DFT results

formula  case  theory  remark  result
OH-terminated α-cristobalite SiO2(101) (4.9 single silanols/nm²)  etch step (*O)2SiF2 + H(g) → (*O)SiHF2 + *O• (H• breaking the Si-O back bond, from the Si side; once the site has reacted with 1 HF), 1.63 nm² cell  HSE06-D3(BJ)//r²SCAN+rVV10  not checked against measurements  reactant adsorption energy before reaction (negative means binding) -0.03 eV; reaction energy referenced to the separated reactants 1.84 eV
H-covered Si(001)-2×1, strained by −1.5% in its plane  reaction SiCl2(g) + H* → SiHCl2* (insertion in a surface bond) at a surface Si atom, 2.29 nm² cell  r²SCAN+rVV10  not checked against measurements  reactant adsorption energy (negative if bound) -0.59 eV; energy of reaction, from isolated reactants to product -2.01 eV